DFT results

r2SCAN+rVV10 predicts that GaCd₂CuTe₄ (I4̄2m) has a bulk modulus of 49 GPa.
r2SCAN predicts that FeTa₂B₂ (P4/mbm) has a bulk modulus of 273 GPa.
r2SCAN predicts that NiMn₃Hf₂ (R3̄m) has a bulk modulus of 113 GPa.
r2SCAN gives perovskite TaThN₃ a bulk modulus of 259 GPa.
r2SCAN gives In₅Y₂Ge (Pmmm) a bulk modulus of 63 GPa.
r2SCAN gives FeNb₂ (I4/mcm) a bulk modulus of 178 GPa.
r2SCAN predicts that SnSO4 (P21/c) has a bulk modulus of 16 GPa.
r2SCAN gives SnSrO₃ (C2/m) a bulk modulus of 114 GPa.
r2SCAN predicts that Cu₄Rh₃Ti₄ (Immm) has a bulk modulus of 181 GPa.
r2SCAN gives ZnNi₂Y₂ (C2/c) a bulk modulus of 90 GPa.
r2SCAN predicts that Ni₃CoTi₈ (P4/mmm) has a bulk modulus of 149 GPa.
r2SCAN gives Zn₅La₆Si (Cmmm) a bulk modulus of 52 GPa.
r2SCAN+rVV10 gives h-BN a bulk modulus of 145 GPa. In experiments on BN (P63/mmc), the bulk modulus is 36.5 GPa (hexagonal (graphite-like), 300 K).
r2SCAN gives Rh₆Mg₅Si (Cmmm) a bulk modulus of 142 GPa.
r2SCAN+rVV10 predicts that C₁₈H₈CuF₄N₂O₄ (P1̄) has a bulk modulus of 18 GPa.
r2SCAN gives Mn₂TeSe₂ (Immm) a bulk modulus of 43 GPa.